Calculated properties

compound, space group, case, lab value, method, result
triclinic LaTiVO6, P-1, -, -, r2SCAN meta-GGA, computed least direct gap 3.52 eV
hexagonal Y2BiSe(10-10) surface, P63/mmc, -, -, r2SCAN meta-GGA, surface energy 0.75 J/m²
chalcopyrite beryllium silicon nitride, I-42d, -, "BeSiN2 (wurtzite, P63mc): density = 3.24 g/cm³ (X-ray density)", r2SCAN meta-GGA, density 3.25 g/cm³; energy above competing phases -141 meV/atom; cohesive energy 5.91 eV/atom
triclinic PtHf2S5, P-1, -, -, r2SCAN+rVV10, density 6.64 g/cm³; energy above competing phases 47 meV/atom; cohesive energy 5.80 eV/atom
orthorhombic Mn(SH)Br, Pmn21, -, -, r2SCAN+rVV10, bulk modulus 44 GPa
tetragonal Nb2MnAl5, P-4m2, -, -, r2SCAN meta-GGA, formation energy -0.38 eV per atom
tetragonal HgTl2Te, P4/mmm, -, -, r2SCAN+rVV10, formation energy -0.20 eV per atom
tetragonal Ca2InSn2, P4/mnc, -, -, r2SCAN meta-GGA, net magnetic moment 0.00 μB per atom
triclinic GeSb2Se6, P1, -, -, r2SCAN+rVV10, density 5.37 g/cm³; energy above competing phases 39 meV/atom; cohesive energy 3.10 eV/atom
monoclinic Ge2Bi5, C2/m, -, -, r2SCAN+rVV10, net magnetic moment 0.00 μB per atom
orthorhombic YFe2SiC, Cmcm, "u: 7.9, j: 0.97, double counting: fixed, bands: r2scan, kelvin: 600", "YFe2SiC (Cmcm): band gap = 0 eV (a metal, no gap)", "r2SCAN+DMFT at 600 K with U = 7.9 eV, J = 0.97 eV and a fixed double counting, paramagnetic", paramagnet's gap by DMFT 0.0 eV; paramagnet's largest lasting local moment along one axis by DMFT 0.72 μB; largest instantaneous local moment along one axis by DMFT 1.89 μB
monoclinic perovskite bismuth manganite, C2/c, start: HSE06, -, spin-polarised G0W0@HSE06, margin from the conduction edge up to the lowest empty d level by G0W0 from HSE06 0.00 eV